Simulation summary

[r2SCAN+rVV10] RbThSe2F (space group #11): electron effective mass m_e* along the b direction = 0.66 mₑ, electron effective mass along the c axis = 1.1 mₑ
[r2SCAN] MnAgAuAl (space group F-43m): ΔH_f = -0.2 eV atom⁻¹
[r2SCAN] PrSF (space group #129): K/G = 1.99, longitudinal speed of sound = 5.51 km/s, transverse speed of sound = 3.02 km/s, average speed of sound = 3.37 km/s, Debye temperature = 380 K, glass limit of κ_lat = 0.92 W/(m K)
[r2SCAN shifted to the HSE06 gap] GeOSe (space group #9): energy at which direct absorption first reaches 1 per micrometre = 3.44 eV, calculated onset–gap separation (E_onset − E_gap) = 0.64 eV, energy at which direct absorption first reaches 10 per micrometre = 3.78 eV, direct-transition absorption coefficient α(589 nm) = 0.00 per μm, ideal solar cell efficiency for a 0.5 μm thick absorber with direct absorption only = 1.2 %
[r2SCAN+rVV10] ScTe (space group Fm-3m): orbital-resolved DOS at E_F for Sc 3d (eV⁻¹ per Sc atom) = 1.27, orbital-resolved DOS at E_F for Te 5s (eV⁻¹ per Te atom) = 0.007, orbital-resolved DOS at E_F for Te 5p (eV⁻¹ per Te atom) = 0.066
[r2SCAN+rVV10] GdBi3O4Cl4 (space group Pmm2): slope of E_g versus pressure = 42.1 meV/GPa, calculated dE_g/d ln V = -2.09 eV, calculated rate of change of the minimum vertical gap with the natural logarithm of volume = -2.26 eV, d ln M/d ln V = 0.00, incompressibility K = 49.7 GPa
[r2SCAN] YNi6Ga6 (space group #71): C44 = 57.1 GPa, C55 = 79.5 GPa, C66 = 62.4 GPa
[r2SCAN] Mg6Cu2In (space group #71): copper 3d occupation number per atom = 9.9, mean energy of the filled copper 3d states measured from the Fermi level = -3.38 eV, indium 5s occupation number per atom = 1.7, mean energy of the filled indium 5s states measured from the Fermi level = -5.96 eV, indium 5p occupation number per atom = 3.7, mean energy of the filled indium 5p states measured from the Fermi level = -2.70 eV